DFT results

Q: What does GGA-PBEsol give for RbKSb₂S₄ (space group No. 5)?
A: The compression modulus is 16 GPa.

Task: estimate the GGA-PBEsol result for neutral Pdᵢ in LaPd₄P₂ (space group No. 136) (28-atom simulation cell, with respect to the elemental phases).
Answer: formation energy E_f 2.56 eV

Q: What does AM05 give for ordered KI₀.₇₅Cl₀.₂₅ (space group No. 221)?
A: The harmonic mean of the directional hole effective masses is 1.162 m_0, the Hill shear modulus is 6.26 GPa, the Young's modulus (Voigt–Reuss–Hill average) is 15.81 GPa, the highest Γ-point phonon frequency of the simulation cell is 115.6 1/cm, the KCl–KI mixing energy (Fm3̄m endmembers as reference) is 31.13 meV atom⁻¹ and the Hill-averaged Poisson ratio is 0.263.

Task: estimate the HSE result for a (0001)-oriented CaMg₃Cu₃ surface (space group No. 176) (slab thickness = 8.4 Å).
Answer: theoretical energy band gap 0.00 eV